DFT results

Calculations on AuAs2 (#15) with r2SCAN meta-GGA (remark: metallic, and in good metals electrons carry most of the heat) yield a bulk over shear modulus of 3.11, a longitudinal sound speed of 3.38 km/s, a transverse sound speed of 1.61 km/s, a mean sound speed of 1.81 km/s, a Debye temperature of 192 K and a minimum lattice thermal conductivity of 0.47 W/(m K).
Calculations on NiRhGa2 (#123) with r2SCAN meta-GGA yield a formation energy of -0.5 eV per atom.
With r2SCAN+U, we obtain for SrNiF4 (#36) a shear modulus of 30.8 GPa, a Young's modulus of 81.6 GPa, a Poisson ratio of 0.32, a density of 4.59 g/cm³, a hydrostatic bulk modulus of 72.7 GPa and a universal anisotropy index of 1.2.
Calculations on TlTiF5 (#74) with r2SCAN meta-GGA yield a mean Bader charge (Tl) of 0.94 e, a mean Bader charge (Ti) of 2.54 e and a mean Bader charge (F) of -0.70 e.
Calculations on YWFe11 (Imm2) with r2SCAN meta-GGA yield a sizes of spin moments (with spin-orbit coupling, Y) of 0.34 μB, a sizes of spin moments (with spin-orbit coupling, W) of 0.70 μB and a net spin moment (with spin-orbit coupling) of 25.86 μB per formula unit.
With r2SCAN meta-GGA, we obtain for Cs3Ag2CuF9 (#164) a volume of 17 Å³ per atom.
With r2SCAN+U shifted to the HSE06 gap, we obtain for Ca3ZnMnO6 (#167) an onset of direct absorption at 1 per μm of 4.37 eV, a computed onset above band gap of 0.11 eV, an onset of direct absorption at 10 per μm of 4.59 eV, a direct absorption at 589 nm of 0.00 per μm and an efficiency of an ideal solar cell 0.5 μm thick by direct absorption of 0.0 %.
With r2SCAN meta-GGA, we obtain for Ca3Zn2Al9 (Immm) a field gradient Vzz (Zn) of 1.25 ×10²¹ V/m², a field gradient's asymmetry (Zn) of 0.80, a quadrupole coupling size (Zn) of 3.68 MHz and a highest NQR line (Zn) of 1.01 MHz.